First-principles data

crystal  symmetry  theory  remark  mixing energy relative to ScCu₄Sn and ScAu₄Sn in the F4̄3m structure [meV per atom]
orthorhombic ScCu₂Au₂Sn  Imm2  LDA (VWN)  doubtful: it includes the strain energy of another functional's geometry  -46.12
rhombohedral ScCuAu₃Sn  R3m  GAM  doubtful: the cell and its end members may not have kept one structure  -6.031